An O atom (bonded to 2 In and 1 Ga at 1.85 to 2.26 Å) in amorphous In-Ga-Zn-O (In:Ga:Zn = 5:1:6) (non-defective cell, melt-quench realization 3) was studied in r²SCAN (remark: such values missed their lab check; a learned potential made the glass), where its ¹⁷O C_Q equals -4.91 MHz and its electric field gradient asymmetry parameter equals 0.84.
An O atom (bonded to 3 In at 2.07 to 2.26 Å) in amorphous-phase InGaZnO4 (non-defective cell, melt-quench realization 7) was studied in LAK on r2SCAN geometries (remark: such values missed their lab check; a learned potential made the glass), where its ¹⁷O C_Q equals 4.86 MHz.
An O atom (bonded to 4 In at 2.12 to 2.31 Å) in amorphous In-Ga oxide (In:Ga = 3:1) (defect-free, quenched sample 4) was studied in HSE06 on r2SCAN geometries (remark: such values missed their lab check; a learned potential made the glass), where its ¹⁷O C_Q equals 2.49 MHz.
Within HSE06 on r2SCAN geometries, an O atom (bonded to 2 Ga; to 3 Ga without the defect; 2.50 Å from the defect) at an O vacancy (charge +2; the missing O was bonded to 2 In and 2 Ga; nearest metals Ga at 2.0 Å, In at 2.4 Å, In at 3.0 Å, Ga at 3.1 Å and In at 3.3 Å) in amorphous In-Ga oxide (In:Ga = 1:5) (remark: such values missed their lab check; a learned potential made the glass; includes a lasting rearrangement of the glass; the sign means little, as η is near 1) is found to have a ¹⁷O C_Q of 5.84 MHz.
An O atom (bonded to 2 In and 2 Zn; 3.22 Å from the defect) at an O vacancy holding one H (charge -1; as H on metal; the missing O was bonded to 1 Ga and 2 Zn; nearest metals Zn at 1.6 Å, Zn at 1.7 Å, Zn at 2.1 Å, Zn at 2.2 Å and Zn at 3.3 Å) in amorphous In-Ga-Zn-O (In:Ga:Zn = 1:1:4) was studied in HSE06 on r2SCAN geometries (remark: such values missed their lab check; a learned potential made the glass; it may ionize in a larger cell; metals trap two of the electrons, and in HSE06 such forms are almost never as stable as charge +1; includes a lasting rearrangement of the glass), where its ¹⁷O C_Q equals -3.34 MHz.
Within LAK on r2SCAN geometries, an O atom (bonded to 2 In and 1 Ga; 3.90 Å from the defect) at interstitial H (charge -1; as a hydroxyl; nearest metals In at 2.6 Å, In at 2.8 Å, Ga at 2.9 Å, Ga at 3.0 Å and Ga at 3.4 Å) in amorphous In-Ga oxide (In:Ga = 1:2) (remark: such values missed their lab check; a learned potential made the glass; metals trap two of the electrons, and in HSE06 such forms are almost never as stable as charge +1) is found to have a ¹⁷O C_Q of 5.21 MHz.
Within HSE06 on r2SCAN geometries, an O atom (bonded to 4 In; 2.92 Å from the defect) at an O vacancy (charge +2; the missing O was bonded to 4 In; nearest metals In at 2.0 Å, In at 2.4 Å, In at 2.5 Å, In at 2.7 Å and In at 3.2 Å) in amorphous-phase In2O3 (remark: such values missed their lab check; a learned potential made the glass; includes a lasting rearrangement of the glass) is found to have a ¹⁷O C_Q of 2.76 MHz.
Within r²SCAN, an O atom (bonded to 1 In and 3 Ga; 3.99 Å from the defect) at interstitial H (charge +1; as a hydroxyl; nearest metals Ga at 2.4 Å, In at 2.7 Å, Ga at 2.8 Å, In at 2.9 Å and In at 3.1 Å) in non-crystalline In-Ga oxide of metal composition In:Ga = 1:1 (remark: such values missed their lab check; a learned potential made the glass; includes a lasting rearrangement of the glass) is found to have a ¹⁷O C_Q of -3.35 MHz and an electric field gradient asymmetry parameter of 0.58.
Within LAK on r2SCAN geometries, an O atom (bonded to 3 Ga; 2.49 Å from the defect) at interstitial H (charge -1; as H on metal; nearest metals Ga at 1.6 Å, Ga at 2.1 Å, Ga at 2.8 Å, Ga at 2.8 Å and Ga at 3.5 Å) in amorphous Ga2O3 (remark: such values missed their lab check; a learned potential made the glass; usually not the lowest form at this charge) is found to have a ¹⁷O C_Q of 6.27 MHz.
Within LAK on r2SCAN geometries, an O atom (bonded to 3 In and 1 Zn; 2.78 Å from the defect) at an O vacancy holding one H (charge +1; as H on metal; the missing O was bonded to 4 In and 1 Zn; nearest metals Zn at 1.9 Å, In at 2.4 Å, In at 2.6 Å, In at 2.8 Å and In at 2.8 Å) in amorphous In-Zn oxide (In:Zn = 5:1) (remark: such values missed their lab check; a learned potential made the glass) is found to have a ¹⁷O C_Q of 1.28 MHz.
Within HSE06 on r2SCAN geometries, an O atom (bonded to 1 Ga and 3 Zn; 2.85 Å from the defect) at interstitial H (charge +1; as a hydroxyl; nearest metals Zn at 2.4 Å, Zn at 2.4 Å, Zn at 2.6 Å, Zn at 2.8 Å and Zn at 2.8 Å) in non-crystalline Ga-Zn oxide of metal composition Ga:Zn = 1:5 (remark: such values missed their lab check; a learned potential made the glass; includes a lasting rearrangement of the glass) is found to have a ¹⁷O C_Q of -2.46 MHz.
Within LAK on r2SCAN geometries, an O atom (bonded to 1 Ga and 2 Zn at 1.85 to 1.93 Å) in amorphous In-Ga-Zn-O (In:Ga:Zn = 4:2:3) (non-defective cell, melt-quench realization 2) (remark: such values missed their lab check; a learned potential made the glass) is found to have a ¹⁷O C_Q of 5.60 MHz.
An O atom (of a hydroxyl; neighbours Ga at 2.12 Å (which has 6 O), In at 2.18 Å (6 O), In at 2.33 Å (6 O); H at 0.978 Å; 0.98 Å from the defect) at interstitial H (charge +1; as a hydroxyl; nearest metals In at 2.6 Å, In at 2.8 Å, Ga at 2.8 Å, In at 2.9 Å and Ga at 3.1 Å) in amorphous In-Ga-Zn-O (In:Ga:Zn = 2:1:1) was studied in r²SCAN (remark: such values missed their lab check; a learned potential made the glass), where its ¹⁷O C_Q equals -5.47 MHz and its electric field gradient asymmetry parameter equals 0.52.
Within LAK on r2SCAN geometries, an O atom (bonded to 1 In, 1 Ga and 2 Zn at 1.84 to 2.13 Å) in amorphous In-Ga-Zn-O (In:Ga:Zn = 3:1:2) (non-defective cell, melt-quench realization 2) (remark: such values missed their lab check; a learned potential made the glass) is found to have a ¹⁷O C_Q of -2.22 MHz.
Within r²SCAN, an O atom (bonded to 4 In; 3.52 Å from the defect) at interstitial H (charge -1; as a hydroxyl; nearest metals In at 2.3 Å, Zn at 2.3 Å, In at 2.4 Å, In at 2.5 Å and In at 2.9 Å) in amorphous In-Zn oxide (In:Zn = 2:1) (remark: such values missed their lab check; a learned potential made the glass; it may ionize in a larger cell; metals trap two of the electrons, and in HSE06 such forms are almost never as stable as charge +1; includes a lasting rearrangement of the glass) is found to have a ¹⁷O C_Q of -3.21 MHz and an electric field gradient asymmetry parameter of 0.82.
An O atom (bonded to 2 Ga and 1 Zn; 2.59 Å from the defect) at interstitial H (charge -1; as H on metal; nearest metals Zn at 1.7 Å, Zn at 1.8 Å, Ga at 2.5 Å, Zn at 3.1 Å and Ga at 3.3 Å) in non-crystalline Ga-Zn oxide of metal composition Ga:Zn = 1:1 was studied in r²SCAN (remark: such values missed their lab check; a learned potential made the glass; usually not the lowest form at this charge), where its ¹⁷O C_Q equals 5.78 MHz and its electric field gradient asymmetry parameter equals 0.72.
An O atom (bonded to 3 In and 1 Zn at 2.09 to 2.15 Å) in amorphous In-Ga-Zn-O (In:Ga:Zn = 2:2:1) (non-defective cell, melt-quench realization 2) was studied in LAK on r2SCAN geometries (remark: such values missed their lab check; a learned potential made the glass), where its ¹⁷O C_Q equals -1.75 MHz.
An O atom (bonded to 2 In and 2 Ga at 1.91 to 2.40 Å) in amorphous In-Ga-Zn-O (In:Ga:Zn = 4:1:1) (non-defective cell, melt-quench realization 3) was studied in HSE06 on r2SCAN geometries (remark: such values missed their lab check; a learned potential made the glass), where its ¹⁷O C_Q equals 2.69 MHz.
An O atom (bonded to 2 In, 1 Ga and 1 Zn; 2.67 Å from the defect) at an O vacancy holding one H (charge -1; as H on metal; the missing O was bonded to 2 Ga and 1 Zn; nearest metals Zn at 1.7 Å, Ga at 1.8 Å, Ga at 2.6 Å, Zn at 2.9 Å and In at 3.2 Å) in amorphous In-Ga-Zn-O (In:Ga:Zn = 2:1:2) was studied in LAK on r2SCAN geometries (remark: such values missed their lab check; a learned potential made the glass; it may ionize in a larger cell; metals trap two of the electrons, and in HSE06 such forms are almost never as stable as charge +1; includes a lasting rearrangement of the glass), where its ¹⁷O C_Q equals 2.45 MHz.
Within LAK on r2SCAN geometries, an O atom (of a hydroxyl; neighbours Zn at 2.02 Å (which has 4 O), Zn at 2.04 Å (4 O), Zn at 2.20 Å (5 O); H at 0.972 Å; 0.97 Å from the defect) at interstitial H (charge +1; as a hydroxyl; nearest metals Zn at 2.4 Å, Zn at 2.4 Å, Zn at 2.6 Å, Zn at 2.7 Å and Zn at 2.7 Å) in non-crystalline In-Zn oxide of metal composition In:Zn = 1:5 (remark: such values missed their lab check; a learned potential made the glass) is found to have a ¹⁷O C_Q of -6.70 MHz and an electric field gradient asymmetry parameter of 0.44.
Within r²SCAN, an O atom (neighbours Ga at 1.82 Å (which has 4 O), Zn at 1.89 Å (4 O), In at 2.10 Å (5 O); 2.66 Å from the defect) at interstitial H (charge -1; as H on metal; nearest metals Zn at 1.8 Å, In at 1.9 Å, Ga at 2.7 Å, In at 3.2 Å and Ga at 3.2 Å) in amorphous In-Ga-Zn oxide (In:Ga:Zn = 1:3:2) (remark: such values missed their lab check; a learned potential made the glass; usually not the lowest form at this charge) is found to have a ¹⁷O C_Q of 5.30 MHz and an electric field gradient asymmetry parameter of 0.55.
Within r²SCAN, an O atom (bonded to 1 Ga and 3 Zn; 3.90 Å from the defect) at interstitial H (charge +1; as a hydroxyl; nearest metals Ga at 2.4 Å, In at 2.6 Å, In at 2.6 Å, Zn at 2.7 Å and Zn at 2.9 Å) in amorphous In-Ga-Zn-O (In:Ga:Zn = 1:3:6) (remark: such values missed their lab check; a learned potential made the glass) is found to have a ¹⁷O C_Q of -1.14 MHz and an electric field gradient asymmetry parameter of 0.67.
An O atom (bonded to 2 In and 2 Zn; 3.42 Å from the defect) at interstitial H (charge -1; as a hydroxyl; nearest metals Zn at 2.3 Å, Zn at 2.4 Å, Zn at 2.5 Å, In at 2.8 Å and Zn at 3.0 Å) in amorphous In-Zn oxide (In:Zn = 1:2) was studied in r²SCAN (remark: such values missed their lab check; a learned potential made the glass; metals trap two of the electrons, and in HSE06 such forms are almost never as stable as charge +1), where its ¹⁷O C_Q equals 2.47 MHz and its electric field gradient asymmetry parameter equals 0.57.